Simulation summary

Compound  System  Functional  Remark  Shift of the valence band edge on doping (aligned at the host's cores) [eV]  Spectral weight kept by the valence band edge [%]  Share of the valence band edge on Cl [%]  Shift of the conduction band edge on doping (aligned at the host's cores) [eV]  Spectral weight kept by the conduction band edge [%]  Share of the conduction band edge on Cl [%]
γ-InSe (R3m) doped with Cl on 6.25% of the Se sites (1.1×10²¹ cm⁻³)  bulk layered crystal, periodic array of neutral dopants, site beside 3 In (in its layer's upper half, along z), at the undoped r2SCAN+rVV10 lattice, no spin-orbit coupling  r2SCAN on r2SCAN+rVV10 geometries  not checked against measurements  -0.130  94  2.9  -0.249  68  8.0